Computed values

When diffusion of the Ga_In-Va_In complex in InP (-3 charge state) is calculated with r²SCAN (remark: this method missed its lab check), the ΔEm for three-dimensional migration is 2.27 eV.
When C migration by the interstitial mechanism in SnO (tetragonal, charge -2) is calculated with HSE (remark: In r2SCAN a form with the displaced host atom further from the guest, or the host further rearranged, lies up to 0.8 eV below the lowest compact form; this method missed its lab check), the energy barrier for diffusion within the (0 0 1) plane is 1.45 eV.
When Au migration by the interstitial mechanism in HfO2 (monoclinic, charge +3) is calculated with RPA+ on r2SCAN's orbitals (remark: this method missed its lab check), the ΔEm for three-dimensional migration is 4.02 eV.
When diffusion of interstitial palladium in 3C-SiC (+1 charge state, unpaired electrons: 1) is calculated with HSE (remark: this method missed its lab check), the ΔEm for three-dimensional migration is 1.52 eV.
When diffusion of interstitial chromium in orthorhombic Si2N2O (+2 charge state, unpaired electrons: 4) is calculated with HSE, the [0 0 1] migration barrier is 0.28 eV.
We ran HSE on Fe migration by the interstitial mechanism in AlN (P63mc) (wurtzite, charge +2) (remark: At the highest saddle the closed shell isn't the lowest electronic state; If the spin changes on the way, to 4 unpaired electrons, the barrier in r2SCAN could be as low as 1.30 eV; In HSE06 the form with 4 unpaired electrons is 0.10 eV lower, and its own barrier is 1.11 eV; If the spin changes on the way, to 2 unpaired electrons, the barrier in r2SCAN in the smaller cell could be as low as 1.97 eV) and found that its migration energy barrier Em parallel to the (0 0 1) plane is 3.36 eV.
When diffusion of interstitial calcium in Ca3Al2Ge2 (Immm) (path: the easiest) is calculated with r2SCAN on a learned potential's paths, the migration barrier Em is 0.13 eV.
We ran CCSD(T) embedded in RPA+ on Cu migration by the interstitial mechanism in SiO2 (α-quartz, charge +1) (remark: In this method r2SCAN's two structures are level within 0.03 eV, so they probably aren't its own minimum and saddle, and its own barrier may be higher; this method missed its lab check) and found that its [0 0 1] migration barrier is 0.01 eV.
When diffusion of interstitial nitrogen in hexagonal La2O3 (-3 charge state) is calculated with RPA+ on r2SCAN's orbitals (remark: this method missed its lab check), the energy barrier for diffusion within the (0 0 1) plane is 1.48 eV.
We ran RPA+ on r2SCAN's orbitals on Ni migration by the interstitial mechanism in GeO2 (α-quartz, charge +2, unpaired electrons: 2) (remark: this method missed its lab check) and found that its [0 0 1] migration barrier is 0.13 eV.
When diffusion of interstitial iron in GaN (+2 charge state, unpaired electrons: 4) is calculated with RPA+ on r2SCAN's orbitals (remark: this method missed its lab check), the energy barrier for diffusion within the (0 0 1) plane is 1.07 eV.
We ran RPA+ on r2SCAN's orbitals on diffusion of interstitial vanadium in AlAs (+2 charge state, unpaired electrons: 3) and found that its ΔEm for three-dimensional migration is 1.79 eV.
When diffusion of interstitial silver in corundum Al2O3 (+1 charge state) is calculated with r²SCAN (remark: this method missed its lab check), the energy barrier for diffusion within the (0 0 1) plane is 1.48 eV.
When Ga migration by the interstitial mechanism in BN (zinc-blende, charge +1) is calculated with RPA+ on HSE06's orbitals (remark: this method missed its lab check), the ΔEm for three-dimensional migration is 5.54 eV.
We ran HSE on diffusion of interstitial tin in ordered zinc-blende SiGe (+2 charge state) (remark: In r2SCAN, at the highest saddle, a mostly empty level lies below the host's valence edge, so the defect may not quite hold this charge there; At the highest saddle the closed shell isn't the lowest electronic state) and found that its ΔEm for 3D migration is 1.71 eV.
We ran r²SCAN on diffusion of interstitial chlorine in tetragonal ZrO2 (-1 charge state) (remark: The r2SCAN search in the smaller supercell gave a path whose top lies 0.7 eV above this path's highest saddle in that same cell; With this defect the whole of the smaller supercell can distort from the tetragonal structure, and fall in r2SCAN by 1.8 eV; The lowest form's or the saddle's largest moves, in the smaller cell and then in HSE06, add up to over 0.8 Å, so HSE06's value is less sure; HSE06's change was taken on three hops in the smaller supercell) and found that its migration energy barrier Em parallel to the (0 0 1) plane is 0.95 eV and its upper-bound migration barrier for 3D percolation is 1.58 eV.